* Ge4SeS7, sheet, on the lattice of Sn4SeS7: r²SCAN (remark: doubtful) EA 5.95 eV
* BiSb3Se6, 2D slab: LDA (remark: doubtful: the cells may differ in a second way, such as a distortion that only some of them made, so their differences needn't come from the stated change) EA 4.01 eV
* SnSSe, 2D slab: PBE EA 5.07 eV
* ZrPtS2Se2, sheet: PBE (remark: doubtful) EA 5.12 eV
* MnTiCl6, 2D slab, +2.4% in-plane biaxial strain: PBE EA 5.58 eV
* HfZrO3Te, 2D slab: PBEsol (remark: doubtful) EA 4.13 eV
* ordered W0.75Mo0.25S2, 2D slab, uniaxially strained in-plane by -1%, normal to a shortest lattice vector: PBE EA 3.70 eV
* VReS4, 2D slab: PBEsol EA 4.39 eV
* GST124 (GeSb2Te4), 2D slab: HSE06@PBE (remark: doubtful: differences from other cells or methods may come from unequal k-meshes, smearings or other settings) EA 4.47 eV
* In4TeSeS2, 2D slab: HSE06@PBE (remark: doubtful) EA 3.98 eV
* ordered MgI1.25Br0.75, 2D slab, +3% in-plane biaxial strain: PBEsol EA 2.91 eV
* HfPtS2Se2, 2D slab, +1.6% in-plane biaxial strain: PBE0@PBE (remark: doubtful) EA 4.72 eV